r2SCAN run on La2FeO4 [I4/mmm, No. 139], (103)-oriented surface finished: E_vac − E_VBM = 4.23 eV
r2SCAN run on Ca7Sc2O10 [C2/m, No. 12], (11-2)-oriented surface finished: E_vac − E_VBM = 4.50 eV